DFT results

## Al(C2H5)2Cl* → Al(C2H5)2* + Cl*, Al/Cu-terminated η2-CuAl(001), axes b < c < a
RPBE//rev-vdW-DF2 results
activation barrier from the adsorbed reactant: 0.53 eV
energy of the transition state relative to the gas-phase reactant: -0.18 eV

## the reaction Rh(hfac)(CO)2* → Rh(hfac)(CO)* + CO* on Rh(211) precovered with 5.6 O per nm², 1.78 nm² cell, hfac: hexafluoroacetylacetonate
r²SCAN+rVV10//rev-vdW-DF2 results
remark: the same calculation in rev-vdW-DF2 missed its lab check on clean surfaces' barriers; the slab's lower magnetic state isn't used
activation barrier from the adsorbed reactant: 0.19 eV
energy of the transition state relative to the gas-phase reactant: -2.56 eV

## Si2Cl6* splitting into 2 SiCl3* on Si-terminated Mo3Si(110) precovered with 8.9 Si per nm², supercell area of 1.35 nm²
rev-vdW-DF2 results
remark: this method missed its lab check on clean surfaces' barriers; the path may rise further; only an estimate, as no saddle converged
activation barrier from the adsorbed reactant: 0.73 eV
energy of the transition state relative to the gas-phase reactant: 0.12 eV

## reaction Ru(C2H5)Cp(CO)2* → RuCp(CO)2* + C2H5* on Ru(0001) precovered with 5.0 C2H5 per nm², supercell area of 1.59 nm²
r²SCAN+rVV10//rev-vdW-DF2 results
remark: the same calculation in rev-vdW-DF2 missed its lab check on clean surfaces' barriers; the layer rearranges into a higher form than its reference, and a lower one may exist; the search may have missed a lower arrangement of the layer
activation barrier from the adsorbed reactant: 0.74 eV

## the reaction Ru(acac)2(CO)2* → Ru(acac)(CO)2* + acac* on Al-terminated RuAl(100) precovered with 14.9 Al per nm², 1.61 nm² cell, acac: acetylacetonate
optB88-vdW//rev-vdW-DF2 results
remark: the same calculation in rev-vdW-DF2 missed its lab check on clean surfaces' barriers; the program warned about an electronic state; an adsorbed state may be short-lived; the layer is metastable; DFT didn't follow the whole path
activation barrier from the adsorbed reactant: 0.41 eV

## cleavage of WBr5* into WBr4* + Br* on a tetragonal WSi2(112) slab terminated by Si and pre-covered by 4.8 CH3 per nm², supercell area of 1.24 nm²
r²SCAN+rVV10//rev-vdW-DF2 results
remark: the same calculation in rev-vdW-DF2 missed its lab check on clean surfaces' barriers; the surface itself rearranges; the layer rearranges into a higher form than its reference, and a lower one may exist
activation barrier from the adsorbed reactant: 0.36 eV
energy of the transition state less that on the clean surface, both relative to the gas: 2.97 eV

## elementary step SiBr3Cl* → SiBr2Cl* + Br* on the Si-terminated (210) surface of HfSi (cell with b < c < a)
rev-vdW-DF2 results
remark: this method missed its lab check
activation barrier from the adsorbed reactant: 0.11 eV
energy of the transition state relative to the gas-phase reactant: -0.77 eV

## the reaction Pt(CH3)3(Cp)* → Pt(CH2)(CH3)2(Cp)* + H* on Si-terminated PtSi(011) (axes b < a < c) precovered with 3.8 CH3 per nm², 1.58 nm² cell
optB88-vdW//rev-vdW-DF2 results
remark: the same calculation in rev-vdW-DF2 missed its lab check on clean surfaces' barriers
activation barrier from the adsorbed reactant: 2.25 eV
energy of the transition state relative to the gas-phase reactant: 0.47 eV

## MoO2Cl2* → MoOCl2* + O* on Mo(321) precovered with 7.2 CO/nm², supercell area of 1.11 nm²
optB88-vdW//rev-vdW-DF2 results
remark: the same calculation in rev-vdW-DF2 missed its lab check on clean surfaces' barriers; the layer rearranges into a higher form than its reference, and a lower one may exist; it may split as it lands
activation barrier from the adsorbed reactant: 0.48 eV

## reaction Ni(CH3CH(CH3)NC(CH3)NC(CH3)CH3)(iPr-amd)* → Ni(iPr-amd)* + CH3CH(CH3)NC(CH3)NC(CH3)CH3* on Al-terminated Ni2Al3(10-11), iPr-amd: N,N'-diisopropylacetamidinate
rev-vdW-DF2 results
remark: this method missed its lab check; the saddle has no imaginary mode on a rigid slab
activation barrier from the adsorbed reactant: 0.47 eV

## SiHCl3* dissociation into SiCl3* and H* on Si-terminated TaSi2(10-12) with 15.7 preadsorbed F atoms per nm², supercell area of 1.53 nm²
optB88-vdW//rev-vdW-DF2 results
remark: the same calculation in rev-vdW-DF2 missed its lab check on clean surfaces' barriers; the surface itself rearranges; the layer rearranges into a lower form than its reference; the layer has a lower arrangement that the search missed; counts from the reactant's rearranged layer; the top may be too high, as its layer is in a higher form than the reactant's; the search may have missed a lower arrangement of the layer; may include a further rebuilding of the surface
activation barrier from the adsorbed reactant: 1.97 eV

## adsorbed-state dissociation Ti(CH3C(CH3)O)* → Ti* + CH3C(CH3)O* on Ti5Si3(0001) terminated by both Si and Ti
r²SCAN+rVV10//rev-vdW-DF2 results
remark: the same calculation in rev-vdW-DF2 missed its lab check; run without spin, with rev-vdW-DF2's change with spin added
activation barrier from the adsorbed reactant: 0.59 eV

## Si2Cl6* splitting into 2 SiCl3* on Si-terminated CoSi2(111) precovered with 16.1 Si per nm², supercell area of 1.12 nm²
RPBE//rev-vdW-DF2 results
remark: a lower path, on which other bonds change too, may exist; only an estimate, as no saddle converged; the reactant is unbound in this method, so this means little
activation barrier from the adsorbed reactant: 1.83 eV

## decomposition of adsorbed CH3CH2CH2CH to adsorbed CH3CH2CH2C and adsorbed H on the silicon-terminated (10-11) face of hexagonal MoSi2
optB88-vdW//rev-vdW-DF2 results
remark: the same calculation in rev-vdW-DF2 missed its lab check
activation barrier from the adsorbed reactant: 0.82 eV

## the reaction CH2CH* → CH2* + CH* on Ir(100)
RPBE//rev-vdW-DF2 results
activation barrier from the adsorbed reactant: 0.80 eV

## the reaction SiI3N(C(CH3)(NCH(CH3)2))(CH(CH3)2)* → iPr-amd* + SiI3* on Ni/Si-terminated NiSi(010) (axes b < a < c), iPr-amd: N,N'-diisopropylacetamidinate
optB88-vdW//rev-vdW-DF2 results
remark: the same calculation in rev-vdW-DF2 missed its lab check; the surface itself rearranges; a lower, chelated state may have been missed; a lower path, on which other bonds change too, may exist; only an estimate, as no saddle converged; further bonds break past the saddle
activation barrier from the adsorbed reactant: 0.70 eV